First-principles data

formula	symmetry	system	theory	remark	result
a-InGaZnO (In:Ga:Zn = 4:1:1)	-	O vacancy with one H 4.2 Å away (charge 0; as H on metal; the missing O was bonded to 1 In and 2 Ga; the metals nearest to the vacant site are In at 1.9 Å, Zn at 2.0 Å, In at 2.4 Å, In at 2.5 Å and Ga at 3.4 Å)	HSE06 hybrid DFT	not checked against measurements; a learned potential made the glass; the structure isn't a minimum in HSE06	ΔE vs. the mean of the q+1 and q−1 charge states (state q never stable if ΔE > 0) 1.70 eV
HfSiO4 (hafnium orthosilicate)	I41/amd	vacancy-lanthanum pair (v_O–La_Hf), charge +1, atom: Hf with 7 O at 2.03 to 2.40 Å, 2.5 Å from the defect	r2SCAN meta-GGA	-	QTAIM atomic charge of Hf in the ground state 2.71 e; Bader charge difference Δq of Hf (defective minus pristine crystal) -0.03 e
SiH3N(CH3)2 on the CH3-modified NbSi2(10-12) slab (silicon termination, initial CH3 surface density 7.8 per nm²)	-	lateral cell area: 1.53 nm²	rev-vdW-DF2	the surface itself rearranges; may include a further rebuilding of the surface	net Bader charge of the adsorbate 0.01 e; ΔWF on adsorption -0.17 eV; harmonic ν_max of the adsorbate 3005 cm⁻¹
monoclinic ZrO2	P21/c	interstitial C, net spin 0 μB at charge +4 and 1 μB at charge +3, in a metastable form at charge +3	HSE06 hybrid DFT	one charge is never the lowest (negative U)	ΔQ (+4/+3) 2.41 amu^½ Å; peak atomic displacement for the +4/+3 charge-state pair 0.28 angstrom
SiH3Cl on Cl-precovered (5.7 nm⁻²) Ni-terminated δ-Ni2Si(100), b<a<c	-	lateral cell area: 1.05 nm²	rev-vdW-DF2	the layer rearranges into a higher form than its reference, and a lower one may exist	net Bader charge of the adsorbate 0.09 e; ΔWF on adsorption -0.18 eV; harmonic ν_max of the adsorbate 2203 cm⁻¹
oxidation of the Ge-H bond of GeH2(GeH3)-H (Ge cluster model) by H2O2(aq) with NH3(aq)	-	+3 explicit H2O, [preassociated etchant] = 1 M, one-step oxidation	LC-ωPBE-D3(BJ)/SMD//B3LYP-D4	this method missed its lab check; B3LYP-D4 and ωB97M-V disagree, so the saddle may be misplaced; ωB97M-V's barriers for Ge and SiGe are far above those from measured etch rates	effective activation Gibbs energy at 25 °C (maximum rise above the lowest preceding minimum, reactants included) 181.0 kJ mol⁻¹; decadic logarithm of the Eyring–Polanyi rate per bond in s⁻¹ at 25 °C with the pre-formed etchant complex at 1 mol dm⁻³ -18.9
gas-phase protolysis TiH(CH3)Cp2 + H2 → TiH2Cp2 + CH4	-	-	PW6B95-D3(BJ)//ωB97X-D3(BJ)	the same calculation in ωB97M-V missed its lab check on transition metals' reaction enthalpies	heat of reaction ΔH at 298 K -41.7 kJ mol⁻¹
F on N's site with added H near the interface of Si3N4 on the polar faces of GaN	-	distance from interface 1 6.1 Å, within GaN, (0001) Ga-face in contact with Si3N4	HISS	one site in one model; not checked against measurements	H binding energy at fixed charge state q = +2 (free-atom reference, positive = bound) 0.57 eV; H binding energy at fixed charge state q = +1 (free-atom reference, positive = bound) 2.76 eV; binding energy with respect to free atomic hydrogen (positive if favorable) for a Fermi level at the GaN valence band edge 3.52 eV; E_bind(H) (isolated-atom reference, exothermic positive, EF at midgap of GaN) 1.49 eV; binding energy with respect to free atomic hydrogen for a Fermi level at the GaN conduction-band edge (positive means favourable) 1.48 eV
Mg/W co-substituted wurtzite GaN with cation-site fractions of 12.5% Mg and 4.17% W	-	stress-free, one Ga40Mg6W2N48 SQS, homogeneous ferroelectric reversal along the path through the layered-hexagonal nonpolar reference	DFT-LDA	not checked against measurements	polarization switching barrier 324.0 meV per formula unit; E_reversed − E_initial (dopants fixed in place) 5.7 meV per formula unit; switched charge density along c divided by two (Ps) 132.0 μC cm⁻²
polar orthorhombic HfO2 with Sn substituting for 6.25% of the cations	-	(111)-oriented film at 0% epitaxial strain, biaxial, one Hf30Sn2O64 special quasirandom structure, uniform switching in which polar layers become spacers and vice versa	r2SCAN+rVV10	-	mean anion travel with respect to the cation sublattice 0.561 angstrom; effective charge of an anion over its travel -1.93 e
CHCCHCHCC* → CCCHCHCC* + H* on Rh(100)	-	-	harmonic transition-state theory on rev-vdW-DF2	this method missed its lab check on barriers	lg(k_fwd/s⁻¹) at 200 °C 6.2; lg(k_fwd/s⁻¹) at 300 °C 7.5; lg(k_fwd/s⁻¹) at 400 °C 8.4; log10 of the site-normalized backward rate constant in s⁻¹ at unit coverages, 300 °C 7.0
wurtzite gallium(III) nitride	-	iron-calcium pair (Fe_Ga–Ca_Ga), charge -1, spin 5/2, about Cs symmetry, nucleus: N with 1 Fe at 1.89 Å, 2 Ga at 1.89 to 1.90 Å and 1 Ca at 2.23 Å, 1.89 Å from the atom with the most spin	PBEsol on HSE06 geometries	-	isotropic hyperfine parameter A_iso of ¹⁴N 5.45 MHz; dipolar hyperfine coupling T of ¹⁴N (A∥ = A_iso + 2T) -0.93 MHz; ¹⁴N nuclear quadrupole coupling constant -1.71 MHz; Voronoi spin population of the atom 0.298 electrons
rearranged form of amorphous HfO2 with F, then modified (O replaced by 2 F: 0.8 per nm²)	-	recoil ejection of HfF from the surface, kick along the outward normal to the group HfF as a whole, which has 2 Hf-O and 5 Hf-F bonds to the surface and whose Hf lies 1.77 Å below the highest atom, 1.19 nm² cell at 0 K	PBEsol on r2SCAN geometries	not checked against measurements; a learned potential made the glass	rigid separation energy of neutral HfF from the surface (no atoms relaxed) 20.08 eV
Ga7AlAs8	F-43m	Si on As's site, an ordered alloy, on the 16e site with 4 Ga neighbours at a mean 2.46 Å	r2SCAN with HSE06 band edges	this method missed its lab check	highest stable defect charge state 0.00 e; lowest stable charge state -1 e
Pt segregant at the Σ11 (113)[1-10] STGB in fcc Ir	-	0.86 nm² per solute atom	RPBE	only its sign in r2SCAN was checked against measurements	Rice-Wang change in cleavage work per impurity atom (negative when embrittling), impurity at its minimum-energy site on either cleaved surface -0.59 eV
aqueous deprotonation reaction [Hg(C2HO4)(H2O)5]⁺ → [Hg(C2O4)(H2O)3] + H⁺ + 2 H2O	-	ligand, in any protonation state: oxalate	ωB97M-V/C-PCM//B3LYP-D4 with no outer waters and a literature proton hydration energy	the same calculation in ωB97M-V/SMD missed its lab check	−log₁₀ Ka (T = 25 °C) 0.0
a Si vacancy near the interface of SiO2 on relaxed Si0.5Ge0.5(001)	-	0.8 Å into the Si0.5Ge0.5 from interface 2, at a site bonded to 1 Ge + 2 O + 1 Si	HSE06 hybrid DFT	one site in one model; one charge is only metastable; includes a wider rearrangement of the stack; this method missed its lab check	+1/0 trap level above the valence band edge of amorphous SiO2 4.05 eV; thermodynamic transition level (+1/0), energy below the conduction band minimum of amorphous SiO2 3.42 eV
NH2 adsorbed on amorphous Ta2O5 with 4.7 OH per nm²	-	coverage 0.79 per nm², intact	r2SCAN+rVV10	one small patch, and a learned potential made the glass; the surface is metastable, as it has a lower form; at best metastable, as a reacted form is lower in r2SCAN+rVV10	net Bader charge of the adsorbate 0.01 e; vacuum level shift ΔE_vac due to adsorption -0.04 eV; absolute Hirshfeld spin moment of the adsorbate 0.83 μ_B
unfunctionalized (10-10) face of ZnO in the wurtzite structure	-	Si atom (in C3H9Si; bonded to 3 C, and to O of the surface) of reacted SiMe3Cl (split into C3H9Si (on O) and Cl (on Zn)), coverage = 0.75/nm2	HSE06 ΔSCF on r2SCAN+rVV10 geometries	its lab check passed, but had no case like this; other products may be lower	Si 2p3/2 core ionization energy (relative to the vacuum level of the surface with no adsorbate, calibrated using one experimental peak) 106.17 eV
an antiparallel bilayer of CdI2-type ZnBr2 on SnS2 in AbC CbA stacking	-	sites lettered from the bottom, anions in capitals, strained to a common lattice	r2SCAN+rVV10	not checked against measurements	stacking energy with respect to AbC AcB 60.91 meV per unit cell; vertical distance between the nearest atomic planes of adjacent layers 3.824 angstrom; potential step (top vacuum minus bottom vacuum) 15.2 mV
cubic boron monoarsenide	F-43m	sodium-for-boron substitution (Na_B), relaxed off-site Na, interstitial–vacancy-like configuration, defect charge -2	PBEsol (partly with r2SCAN force constants) + T-matrix	not checked against measurements; from a small supercell, whose images affect the defect strongly; rough, as a distortion around the defect is nearly unstable	lowest-lying phonon scattering resonance frequency, phase-shift derived, sharp or broad 2.0 THz
amorphous In-Ga-Zn oxide (In:Ga:Zn = 3:1:1)	-	In atom (bonded to 4 O; to 5 O without the defect; 2.74 Å from the defect) at an O vacancy (charge +2; the missing O was bonded to 2 In, 1 Ga and 1 Zn; nearest metals Zn at 2.3 Å, In at 2.5 Å, In at 2.7 Å, Ga at 2.9 Å and In at 3.1 Å)	HSE06 on r2SCAN geometries	such values missed their lab check, which had only other elements; a learned potential made the glass	C_Q(¹¹⁵In) -340 MHz
N dangling bond backed by three Ga, with the N replaced by Se, near the SiO2/polar GaN interfaces	-	distance from interface 2 1.0 Å, within GaN, (000-1) N-face in contact with SiO2	r2SCAN meta-GGA	one site in one model; not checked against measurements	passivation reaction energy (negative if exothermic) exchanging atoms with trigonal Se and N2 molecules (Fermi level at mid-gap of GaN) -0.72 eV
intermediate of the gas-phase ligand transfer RhCl3 + Al(N(CH3)2)3 → Rh(N(CH3)2)Cl2 + Al(N(CH3)2)2Cl	-	total spin 0, having both the existing and the new bonds	r2SCAN-D4//ωB97X-D3(BJ)	not checked against measurements; a ground state's spin is unsure	enthalpy minus the summed enthalpies of the isolated reactants, all at 298 K -357.4 kJ mol⁻¹
polar orthorhombic Hf0.5Zr0.5O2 with Ce substituting for 12.5% of the cations	-	εxx = εyy = 0% referred to the polar phase's (111) plane, this phase's own lowest-energy orientation, one SQS realization, Hf14Zr14Ce4O64	r2SCAN+rVV10	not checked against measurements	relative energy with respect to the ferroelectric Pca2_1 film 0.0 meV per formula unit
NH2/NH-terminated β-Si3N4(0001) (6.0 NH2 nm⁻², 6.0 NH nm⁻²)	-	band of the antisymmetric N-H stretch of NH2 bonded to Hf (2 modes per cell) at the reacting site after the step N-Hf(NH2)(NMe2)2* + NH3 → N-Hf(NH2)2(NMe2)* + HNMe2 (earlier: Hf(NMe2)4 binds at N-H and loses NMe2 as HNMe2, then NH3 replaces the grafted group's NMe2 with NH2, releasing HNMe2), A_cell = 1.5 nm²	rev-vdW-DF2	not checked against measurements; the product may have lower forms	IR intensity per cell from the dynamic dipole normal to the surface 0.4 km/mol
interstitial H near the interface of SiO2 on relaxed Si0.25Ge0.75(001)	-	1.8 Å into the Si0.25Ge0.75 from interface 2, bonded to 1 Ge + 1 Si at charge +1, bonded to 1 Si at charge -1	HSE06 hybrid DFT	one site in one model; this method missed its lab check	ε(+1/-1) − E_VBM, Si0.25Ge0.75 0.16 eV; (+1/-1) charge transition level below the CBM of Si0.25Ge0.75 0.67 eV; +1/-1 trap level above the valence band edge of amorphous SiO2 4.54 eV; thermodynamic transition level (+1/-1), energy below the conduction band minimum of amorphous SiO2 2.93 eV
dissociation of adsorbed Al(CH3)2Cl into adsorbed Al(CH3)2 and Cl on PF3-precovered Al/Co-terminated CoAl(110) (3.3 PF3/nm²)	-	lateral cell area: 0.91 nm²	harmonic transition-state theory on r2SCAN+rVV10//rev-vdW-DF2	the same calculation in rev-vdW-DF2 missed its lab check on clean surfaces' barriers; an adsorbate has partly split; the energy of spin polarization is rev-vdW-DF2's; the saddle is mainly another motion than the bond's breaking; the slab's lower magnetic state isn't used; may be too fast, as any rise to the separated fragments isn't counted	lg(k_fwd/s⁻¹) at 200 °C 9.0; lg(k_fwd/s⁻¹) at 300 °C 9.6; lg(k_fwd/s⁻¹) at 400 °C 10.0
Ru (ruthenium metal)	P63/mmc	Br adatom on the (0001) surface, unreconstructed, with the B step (close-packed, with a triangular microfacet), on the vicinal (01-19) surface with terraces 10.5 Å wide on average, between A and B steps in turn, one Br per 8.1 Å of step, with Br at the step, bonded to 2 Ru of the step's edge, 1 Ru of the step's foot and 2 Ru of the terrace	DFT (PBEsol)	not checked against measurements; on a coarse k-mesh; may be a saddle	site energy referenced to the most favourable position at the step 0.62 eV
aqueous oxidation of the Si-P bond of Si(OH)3-PH2 (a cluster model of phosphorus-doped silicon) by peracetic acid	-	3 addl. explicit H2O, 1 M etchant, alt. path (not lowest found), stepwise oxidation	r2SCAN-D4/SMD//B3LYP-D4	this method missed its lab check	effective activation Gibbs energy at 25 °C (maximum rise above the lowest preceding minimum, reactants included) 41.6 kJ mol⁻¹
Cr at the coincidence interface of Ru(0001) with Ta-terminated WC-type TaN(0001)	-	one solute atom per 1.01 nm², matched at 16:13 surface cells, rotated by 13.9°, TaN strained by 2.2% and 2.2%	RPBE	not checked against measurements; an idealized interface, with no sites tried inside the TaN	impurity segregation energy from substitutional solution in bulk ruthenium, energetically most favourable site (negative if bound) -0.06 eV
GaAs (gallium(III) arsenide)	F-43m	Ga vacancy at the undissociated screw dislocation, Burgers vector 1/2⟨110⟩, line along ⟨110⟩, core structure: glide set, reconstructed with a double period, one defect per 16.0 Å of line	r2SCAN meta-GGA	this method missed its lab check in Si; may include the metastable core's own relaxation	Eb to the dislocation (Eb > 0 attractive), EF at midgap, q_core = -1, q_bulk = -2 1.74 eV; binding energy to the dislocation in charge state +1 (positive = attractive) 2.03 eV; binding energy to the dislocation in charge state 0 (positive = attractive) 1.95 eV; binding energy to the dislocation in charge state -1 (positive = attractive) 1.92 eV; binding energy to the dislocation in charge state -2 (positive = attractive) 1.34 eV; binding energy to the dislocation in charge state -3 (positive = attractive) 0.92 eV